Simulation summary

Within r²SCAN+rVV10, the reaction HfI4 → HfI3* + I* at a full inhibitor layer of (dimethylamino)trimethylsilane (bound by SiMe3(NMe2) → SiC5H14N* + ½ H2; 1.9 per nm²) on clean (0001) surface of ruthenium (simulation cell cross-section 1.57 nm²) (remark: not checked against measurements; from a constrained structure, not a true saddle; the inhibitors move aside, over an unknown barrier; the top may be a constrained point on the way into the layer) is found to have an apparent activation energy relative to the separated reactants of -0.56 eV and a TS energy on the inhibited surface relative to that on the uninhibited surface, each at its best site of 5.02 eV. Within r²SCAN+rVV10, the reaction Mo(CO)6 → Mo(CO)5* + CO at a full inhibitor layer of bis(dimethylamino)dimethylsilane (bound by SiMe2(NMe2)2 + H* → SiC4H12N* + C2H7N; 2.1 per nm²), less one molecule per cell, on OH-terminated amorphous SiO₂ (4.1 OH nm⁻²) (simulation cell cross-section 1.45 nm²) (remark: not checked against measurements; one patch of a glass that a learned potential made; the reference layer relaxed to a lower form; the slab has a lower form) is found to have an apparent activation energy relative to the separated reactants of 0.83 eV, a barrier height measured from the adsorbed state of 1.43 eV, a TS energy on the inhibited surface relative to that on the uninhibited surface, each at its best site of 0.46 eV, an energy change of reaction from isolated reactants to adsorbed products of 0.66 eV and an overall energy change of reaction from isolated reactants to isolated products of 0.86 eV.